Calculated properties

crystal & system & functional & remark & result \\
\hline
Ge(111) with a single hydrogen atom chemisorbed on each first-layer germanium atom & etch step (*Ge)GeH(OH)2 + H2O(g) → *GeH + GeH(OH)3(g) (H2O breaking the last Ge-Ge back bond), supercell cross-section 1.25 nm² & transition-state theory on RPBE//r2SCAN+rVV10 & r2SCAN+rVV10 missed its lab check on barriers & log10 of the reaction rate per free site in s⁻¹ from the gas phase at 1 Torr and 25 °C -21.3; log10 of the reaction rate per free site in s⁻¹ from the gas phase at 1 Torr and 250 °C -11.1; log10 of the reaction rate per free site in s⁻¹ from the gas phase at 1 Torr and 600 °C -5.6 \\
CH3C adsorbed on Rh(100) & - & r2SCAN+rVV10//rev-vdW-DF2 & the same calculation in rev-vdW-DF2 missed its lab check & formation energy relative to CH$_{4}$(g) and H$_{2}$(g) 0.79 eV \\
SiH$_{3}$* on Si-terminated NiSi$_{2}$(111) precovered by CH$_{3}$* at 5.2 nm⁻² & cell cross-section 1.15 nm^2 & rev-vdW-DF2 & - & Bader charge on the adsorbate (net) 0.00 e; work function shift upon adsorption 0.03 eV; highest harmonic wavenumber of the adsorbate 2143 1/cm \\
($\bar{1}$11) facet of monoclinic HfO$_{2}$ with an added HF loading of 0.8 per nm² on the formerly bare surface & recoil ejection of HfF from the surface, whole-group outward normal kick of HfF (shared ligands counted), surface bonds 6 Hf-O + 1 F-Hf, Hf depth 1.71 Å below the highest atom, 1.31 nm² cell at 0 K & HSE06 on r2SCAN geometries & not checked against measurements & energy required to fully detach neutral HfF without re-optimisation of either fragment 22.74 eV \\